First-principles data

Task: estimate the DFT-r2SCAN result for KBi2CuS4 [Cmc21].
Answer: average LO phonon energy 26 meV

Task: estimate the DFT-r2SCAN result for monoclinic Mg(IO<sub>3</sub>)<sub>2</sub> (magnesium iodate) [P2<sub>1</sub>, no. 4].
Answer: average LO phonon energy 63 meV

Q: What does DFT-r2SCAN give for monoclinic Al<sub>2</sub>CaSr<sub>2</sub>P<sub>4</sub> [C2/m, no. 12]?
A: The average LO phonon energy is 34 meV.

Task: estimate the r2SCAN+rVV10 and r2SCAN result for monoclinic ZnCa<sub>2</sub>SbP [P2<sub>1</sub>/m, no. 11].
Answer: average LO phonon energy 28 meV

Q: What does r2SCAN+rVV10 and r2SCAN give for PdGeSeS2 [C2/m]?
A: The average LO phonon energy is 39 meV.

Q: What does r2SCAN+rVV10 and r2SCAN give for rhombohedral MgTe (magnesium telluride) [R-3m, no. 166]?
A: The average LO phonon energy is 36 meV.

Q: What does r2SCAN+rVV10 and r2SCAN give for rhombohedral CaSrTe<sub>2</sub> [R-3m, no. 166]?
A: The average LO phonon energy is 24 meV.

Q: What does DFT-r2SCAN give for cubic IrAsTe [P2<sub>1</sub>3, no. 198]?
A: The average LO phonon energy is 27 meV.

Task: estimate the DFT-r2SCAN result for orthorhombic Sc<sub>2</sub>Ba<sub>2</sub>O<sub>5</sub> [Ima2, no. 46].
Answer: average LO phonon energy 63 meV

Q: What does DFT-r2SCAN give for monoclinic InYLa<sub>2</sub>O<sub>6</sub> [P2<sub>1</sub>/c, no. 14]?
A: The average LO phonon energy is 59 meV.

Task: estimate the DFT-r2SCAN result for trigonal ZnTa<sub>2</sub>O<sub>6</sub> (zinc tantalate) [P321, no. 150].
Answer: average LO phonon energy 81 meV

Task: estimate the DFT-r2SCAN result for monoclinic Ba<sub>3</sub>WO<sub>6</sub> (tribarium tungstate) [C2/m, no. 12].
Answer: average LO phonon energy 57 meV

Q: What does DFT-r2SCAN give for tetragonal Zn<sub>2</sub>AgBO<sub>4</sub> [I-42m, no. 121]?
A: The average LO phonon energy is 66 meV.

Q: What does r2SCAN+rVV10 and r2SCAN give for GeSi2As3 [C2/m]?
A: The average LO phonon energy is 34 meV.

Q: What does DFT-r2SCAN give for nowackiite (Zn<sub>3</sub>Cu<sub>6</sub>As<sub>4</sub>S<sub>12</sub>)?
A: The average LO phonon energy is 34 meV.

Q: What does DFT-r2SCAN give for orthorhombic Ga<sub>2</sub>Li<sub>2</sub>GeS<sub>6</sub> [Fdd2, no. 43]?
A: The average LO phonon energy is 38 meV.

Task: estimate the DFT-r2SCAN result for LiAlB14 [Imma].
Answer: average LO phonon energy 28 meV

Q: What does r2SCAN+rVV10 and r2SCAN give for monoclinic NaK<sub>2</sub>BP<sub>2</sub> [C2/m, no. 12]?
A: The average LO phonon energy is 26 meV.

Q: What does DFT-r2SCAN give for AgGa5Se4S4 [P-42m]?
A: The average LO phonon energy is 31 meV.

Task: estimate the DFT-r2SCAN result for orthorhombic Sc<sub>2</sub>CaS<sub>4</sub> [Pnma, no. 62].
Answer: average LO phonon energy 43 meV

Task: estimate the DFT-r2SCAN result for IrPS [P213].
Answer: average LO phonon energy 49 meV

Q: What does DFT-r2SCAN give for monoclinic CdAg<sub>2</sub>SiTeS<sub>3</sub> [Cm, no. 8]?
A: The average LO phonon energy is 28 meV.

Q: What does DFT-r2SCAN give for InGa7As8 [F-43m]?
A: The average LO phonon energy is 34 meV.

Q: What does r2SCAN+rVV10 and r2SCAN give for cubic NH<sub>3</sub> (ammonia) [P2<sub>1</sub>3, no. 198]?
A: The average LO phonon energy is 75 meV.

Q: What does DFT-r2SCAN give for rhombohedral Pb<sub>3</sub>Na<sub>6</sub>P<sub>4</sub>S<sub>16</sub> [R3m, no. 160]?
A: The average LO phonon energy is 24 meV.

Q: What does DFT-r2SCAN give for orthorhombic VZn<sub>2</sub>N<sub>3</sub> [Cmc2<sub>1</sub>, no. 36]?
A: The average LO phonon energy is 78 meV.

Task: estimate the r2SCAN+rVV10 and r2SCAN result for PtN2S2 [C2/m].
Answer: average LO phonon energy 37 meV

Q: What does DFT-r2SCAN give for monoclinic ZnCu<sub>2</sub>SiTe<sub>3</sub>S [Cm, no. 8]?
A: The average LO phonon energy is 28 meV.

Task: estimate the DFT-r2SCAN result for rhombohedral SnCu<sub>4</sub>P<sub>10</sub> [R3m, no. 160].
Answer: average LO phonon energy 13 meV

Q: What does DFT-r2SCAN give for Sr2MgHfS5 [Cmc21]?
A: The average LO phonon energy is 30 meV.

Q: What does DFT-r2SCAN give for monoclinic SmTaO<sub>4</sub> (samarium tantalate) [P2/c, no. 13]?
A: The average LO phonon energy is 70 meV.

Q: What does DFT-r2SCAN give for monoclinic LaCsP<sub>4</sub>O<sub>12</sub> [P2<sub>1</sub>, no. 4]?
A: The average LO phonon energy is 41 meV.